Compound  Space group  System  Functional  Remark  Result
amorphous HfO2 with 6.7×10¹⁴ OH/cm²  -  reaction [C4H4N]* + HfCl4 → Cl* + [C4H4N]HfCl3 at a full inhibitor layer of pyrrole (bound by pyrrole + OH* → C4H4N* + H2O; 3.3 per nm²), 1.19 nm² cell  optB88-vdW//r²SCAN+rVV10  not checked against measurements; one patch of a glass that a learned potential made; other bonds change too  overall energy change of reaction from isolated reactants to isolated products 0.06 eV
Pt2Si  I4/mmm  randomly placed Pt atoms on Si sites, 6.1 per 100 lattice sites, or 18% of the Si sites  LDA on PBEsol geometries  even the perfect host changes shape in PBEsol, so it may not keep this structure; a cell changed shape, which a film might not allow  Fermi-level DOS per atom 0.38 states/(eV atom)
Ir(acac)2 → Ir(acac) + acac (all species adsorbed on Ir(211))  -  acac: acetylacetonate  rev-vdW-DF2  this method missed its lab check; the saddle is mainly another motion than the bond's breaking  E_TS − E_IS, with the adsorbed reactant as initial state 0.56 eV
PtI4  #61  -  RPBE//rev-vdW-DF2  not checked against measurements  ΔG_f(200 °C) from Pt(s) and I2(g, 1 bar), harmonic approximation 0.220 eV atom⁻¹; ΔG_f(300 °C) from Pt(s) and I2(g, 1 bar), harmonic approximation 0.283 eV atom⁻¹; ΔG_f(400 °C) from Pt(s) and I2(g, 1 bar), harmonic approximation 0.345 eV atom⁻¹
amorphous SiO2 (densified)  -  one CH4 molecule, at one cell's bottleneck, in a ring of 9 Si and 9 O atoms, centred 2.17 Å from the nearest atom of the undisturbed glass, closest contact H to O 2.05 Å, at the transition state  r²SCAN+rVV10  the glass is a bond-switching model  ω_harm of the guest (highest mode, fixed host) 3400 1/cm; 2nd highest harmonic eigenfrequency of the guest with the glass immobilised 3300 1/cm; 3rd highest harmonic frequency from the guest-only partial Hessian 3260 1/cm; 4th largest harmonic wavenumber of the guest species with the host immobilized 3110 1/cm; 5th largest harmonic wavenumber of the guest species with the host immobilized 1620 1/cm; 6th largest harmonic wavenumber of the guest species with the host immobilized 1530 1/cm
clean (0001) facet of Ru  -  reaction HfI4 → HfI3* + I* at a full inhibitor layer of pyridine (bound by pyridine → pyridine*; 2.5 per nm²), 1.57 nm² cell  rev-vdW-DF2//r²SCAN+rVV10  not checked against measurements; the inhibitors move aside, over an unknown barrier  energy of the adsorbed products relative to the separated reactants -1.45 eV
interstitial O in amorphous In-Ga-Zn oxide (In:Ga:Zn = 4:2:3)  -  at a site where it rests at charge 0 as a peroxide ion, with O bonded to In at 2.11 Å, In at 2.29 Å, and O bonded to In at 2.17 Å, In at 2.21 Å  DD-PBE0  a learned potential made the glass; not checked against measurements, and a related check on crystals missed; a single hole may be bound too weakly; one site in one model  (0/−) acceptor level below the conduction band 0.67 eV; (−/2−) double acceptor level below the conduction band 1.18 eV; (0/−) acceptor level above the valence band 2.39 eV; (−/2−) double acceptor level above the valence band 1.89 eV
an isolated pair of neutral Ne and Si atoms  -  lowest electronic state found, head-on collision, by centre-of-mass energy  scalar-relativistic MP2  not checked against measurements  minimum approach distance at an energy of 1 eV 1.891 Å; minimum approach distance at an energy of 3 eV 1.554 Å; minimum approach distance at an energy of 10 eV 1.239 Å; minimum approach distance at an energy of 30 eV 1.002 Å; minimum approach distance at an energy of 100 eV 0.773 Å; minimum approach distance at an energy of 300 eV 0.558 Å
HfO2:Ga (18.8 cat%) in the monoclinic P21/c phase with compensating V_O on 4.69% of sites  -  stress-free, one quasi-random Hf26Ga6O61 cell  r²SCAN+rVV10  -  effective coordination number of Ga 4.9; average bond distance of Ga to its bonded neighbors 1.950 Å; effective coordination number of Hf 6.4; average bond distance of Hf to its bonded neighbors 2.111 Å; effective coordination number of O 3.2; average bond distance of O to its bonded neighbors 2.081 Å
an O vacancy near the interface of amorphous HfO2 on amorphous SiO2  -  1.2 Å into the amorphous HfO2 from interface 1, total charge +2, reaction: H in the O vacancy + H on a nearby anion → the vacancy + H2  DFT-HSE06  one path at one site in one model; an end point may not be fully relaxed; may include a change elsewhere in the stack; the reactants have a lower arrangement; not checked against measurements  E_a,fwd 0.74 eV; energy of the final state relative to the initial state -0.15 eV
AlRh  #221  bound O–vacancy pair, with the vacancy on the Al site,, O next to 4 Al and 1 Rh, one Rh atom moved from its own site to a site of Al, including the vacancy's formation, O taken from H2O with release of H2, removed Al referred to the pure element  DFT-r2SCAN  not checked against measurements  E_sol (no ZPE) 4.67 eV; solution energy E_sol including zero-point energy 4.43 eV
substitutional nitrogen impurity (N_O) in low-density (5.24 g cm⁻³) amorphous InGaZnO4  -  at an O site originally bonded to Ga at 1.91 Å, Zn at 1.95 Å, In at 2.17 Å, Fermi level at the conduction band minimum, against ½N2 and ½O2  DFT-HSE06  a learned potential made the glass; not checked against measurements, and a related check on crystals missed; a single hole may be bound too weakly; one site in one model  defect formation energy, q = 0 4.44 eV
reaction SO(OH)2(g) + e⁻ → S(OH)2(g) + O⁻(g)  -  parent molecule: sulfurous acid  ωB97M-V//ωB97X-D3(BJ)  not checked against measurements  0 K thermochemical limit for the reaction 3.45 eV
the transition state of the gas-phase ligand exchange BBr3 + BH3 → BHBr2 + BH2Br  -  singlet path, step 1 of 2  ωB97X-D3(BJ)  -  boron–bromine distance for the bond that the reaction cleaves 1.93 Å; Mayer bond order (MBO) of the B–Br bond cleaved during the reaction 1.18; boron–hydrogen distance for the bond that the reaction cleaves 1.21 Å; Mayer bond order (MBO) of the B–H bond cleaved during the reaction 0.88; B–H separation for the bond created by the reaction 2.14 Å; B–H Mayer BO (bond made in the reaction) 0.08
amorphous SiOₓ with x = 1.75 (modelled as Si40O70)  -  reaction Si-Si + HF → Si-F + H-Si of one molecule with one Si-Si bond, at one 2.35 Å bond picked for a low product, with the attacked Si bonded to 3 O and 1 Si, and the leaving Si to 3 O and 1 Si at angles of 106°, 111° and 113° to the bond, with the molecule beside it, before it reacts  r²SCAN+rVV10  the glass is a bond-switching model  Bader atomic charge Q of the attacked silicon centre 2.37 e; Bader charge of the leaving silicon 2.54 e; atoms-in-molecules (AIM) net charge of the molecule's fluorine -0.80 e; Bader charge q(H) of the transferred atom 0.76 e
non-crystalline In–Ga–Zn oxide with [In]:[Ga]:[Zn] = 4:1:1  -  O atom (bonded to 4 In; 2.75 Å from the defect) at an O vacancy holding one H (charge +1; as H on metal; the missing O was bonded to 3 In and 1 Ga; nearest metals In at 2.1 Å, Ga at 2.2 Å, In at 2.3 Å, In at 2.7 Å and Zn at 3.0 Å)  DFT-r2SCAN  not checked against measurements; a learned potential made the glass; without the cell's charged background, about 0.2 eV higher per unit of positive charge; with the core hole its sign may differ  initial-state O 1s core-level shift (CLS) from the mean O binding energy in the defect-free film 0.19 eV; initial-state contribution to the O 1s binding energy shift, referenced to the same atom with no defect present 0.16 eV
cleavage of hydrogen from surface-bound CH3CH2CH2CH3, with CH3CH2CH2CH2 and H both staying adsorbed, on CoSi2(111) terminated by silicon  -  -  harmonic transition-state theory on optB88-vdW//rev-vdW-DF2  the same calculation in rev-vdW-DF2 missed its lab check on barriers  lg(k_fwd/s⁻¹) at 200 °C -1.6; lg(k_fwd/s⁻¹) at 300 °C 0.8; lg(k_fwd/s⁻¹) at 400 °C 2.4; log10 of the backward rate constant in site⁻¹ s⁻¹ at 300 °C and unit coverages 1.2; log10 of the reaction probability per gas-surface collision at 300 °C -11.1
one Rh atom on a free-standing octahedral (1T) SnS2 monolayer missing one S atom from its upper face  -  -  r²SCAN+rVV10  this method missed its lab check  E_b at the lowest-energy site, relative to the free atom (positive = bound) 6.08 eV; transition-state energy for penetration relative to the free atom -3.81 eV; lowest-energy-site energy with respect to bulk rhodium -0.29 eV; energy at the through-sheet saddle point with respect to bulk rhodium 1.97 eV; most favorable site energy, adatom on the perfect sheet as reference -1.44 eV; ΔE_TS for passing through the sheet (ref. adatom on pristine sheet) 0.82 eV
dissociation of IrO2Cl into IrOCl and O in the gas phase  -  -  B2GP-PLYP-D3(BJ)//ωB97X-D3(BJ)  not checked against measurements  energy required to break the bond at T = 0 K 5.06 eV
H-covered Si(001)-2×1  -  band of the wag of GeH2 bonded to two Si (mixed with the twist of GeH2 bonded to two Si; 2 modes per cell) at the reacting site before the step H* + H* → H2(g) (with one atom from each of two neighbouring top atoms that aren't dimerised (GeH-H and GeH-H); each site atom also has an outer H), 2.4 nm² cell  DFT-PBEsol  -  intensity-weighted harmonic frequency ΣI_iω_i/ΣI_i 567 1/cm
amorphous Si2N2O slab bearing NH2 (1.7 nm⁻²), OH (3.4 nm⁻²) and NH (3.4 nm⁻²)  -  Mo(CO)6 adsorbed, 1.18 nm² cell  HSE06-D3(BJ)//r²SCAN+rVV10  not checked against measurements; one patch of a glass that a learned potential made; the slab has a lower form  energy of molecular adsorption, with negative values meaning bound -0.70 eV
YCoSi2  Cmcm  r2SCAN structure, axes c < a < b  HSE06 + Boltzmann transport with a constant mean free path  the same calculation in r2SCAN missed its lab check; so anisotropic that a polycrystal's value can lie far from the mean  Hall carrier density at 295 K from the absolute value of the average Hall coefficient 4.49 ×10²² cm⁻³; Hall mobility μ_H at 295 K per nanometer of mean free path 1.08 cm²/(V s)
gaseous Cu(acac)(CO)  -  name: (acetylacetonato)(carbonyl)copper  ωB97M-V//ωB97X-D3(BJ)  -  C(2p) character of the hole left by vertical ionisation 59 %; O(2p) character of the hole left by vertical ionisation 35 %; r_rms of the orbital vacated on vertical ionisation 1.8 Å
gas-phase dissociative ionization e⁻ + acnac → CH3NCCHC(O)CH3⁺ + CH3 + 2 e⁻  -  parent molecule: the neutral radical of the 4-methylamino-3-penten-2-onato ligand  CCSD(T)//ωB97X-D3(BJ)  not checked against measurements  0 K thermochemical limit for the reaction 9.68 eV
Sb in place of one W atom 3.1 Å below the W(100) surface  -  -  rev-vdW-DF2  this method missed its lab check on pure metals  E_subst for Sb replacing W, with μ(Sb) = E(SbH3, gas) − (3/2)E(H2, gas) and μ(W) = E(solid W) per atom 0.57 eV; E_segr from a like site at 4.6 Å depth to this site (negative if exothermic) -0.50 eV
amorphous Si3N4 with 4.3 NH2 and 4.3 NH per nm², carrying the product of N-H* + Ru(C6H6)(chd) → N-Ru(C6H6)(chd·H)*  -  reaction Ru(C6H6)(chd·H)* + H2 → Ru(chd·H)(H2)* + C6H6 (with the co-reactant's H-H bond parted), 1.16 nm² cell  ωB97M-V//r²SCAN+rVV10  not checked against measurements; its edge-sharing tetrahedra may be unusually reactive; one patch of a glass that a learned potential made; the precursor's own reaction is doubtful; the slab has a lower form  energy of the adsorbed products relative to the separated reactants -0.48 eV; overall energy change of reaction from isolated reactants to isolated products 0.57 eV; by-product desorption energy 1.05 eV
MoF6(ads) → MoF5(ads) + F(ads) on Si-terminated tetragonal MoSi2(112)  -  -  r²SCAN+rVV10//rev-vdW-DF2  this method puts whole depositions too far uphill  reaction energy E_rxn, non-interacting separate adsorbates -1.44 eV
pristine C54-TiSi2(001)  -  reaction HfCl4 → HfCl3* + Cl* at a full inhibitor layer of acetic acid (bound by AcOH → C2H3O2* + H*; 3.2 per nm²), 1.57 nm² cell  optB88-vdW//r²SCAN+rVV10  not checked against measurements; from a constrained structure, not a true saddle; the slab has a lower form  transition-state level, with the zero of energy at the separated reactants -1.20 eV; activation barrier from the adsorbed state 0.46 eV; increase in TS energy caused by the inhibitor, relative to the uninhibited surface, each at its best site 2.01 eV
a single Ir adatom on Ti(0001)  -  unreacted with the surface  r²SCAN+rVV10  this method missed its lab check; the slab's magnetism may be an artefact  energy required to remove the adatom from the surface to vacuum as a free atom 8.04 eV
amorphous Ga-Zn mixed oxide with a molar Ga-to-Zn ratio of 5:1  -  Ga atom (bonded to 4 O at 1.81 to 1.89 Å), defect-free, quenched sample 1  r²SCAN with semicore states  such values missed their lab check; a learned potential made the glass  nuclear quadrupole coupling constant C_Q of ⁷¹Ga 24.5 MHz
uncovered (111) face of copper  -  S atom (in CH3S; bonded to C, and to 2 Cu of the surface; one of 2 alike) of reacted Me2S2 (split into 2 × CH3S (on Cu)), coverage 1.14 per nm²  r²SCAN+rVV10  other products may be lower  length of the S–C bond 1.84 Å; d(S–Cu_surf) 2.26 Å; z − z(top heavy atom of the adsorbate-free surface) 1.9 Å
gas-phase dissociative ionization e⁻ + tBuNHNH2 → NHtBu + NH2⁺ + 2 e⁻  -  parent molecule: tert-butylhydrazine  CCSD(T)//ωB97X-D3(BJ)  -  0 K thermochemical limit for the reaction 13.80 eV